Simulation summary

According to DFT-PBE, PdNi$_{3}$Ge$_{2}$Si$_{2}$ in No. 6 has a minimum first-shell distance around Pd of 2.373 Å and a maximum first-shell bond length around palladium of 2.914 Å. At the DFT-PBEsol level, PdNiSi$_{2}$ in No. 11 shows a minimum first-shell distance around Pd of 2.430 Å and a maximum first-shell bond length around palladium of 2.832 Å. According to DFT-PBEsol, IrRhPd2 in C2/m has a minimum first-shell distance around Pd of 2.697 Å and a maximum first-shell bond length around palladium of 2.723 Å.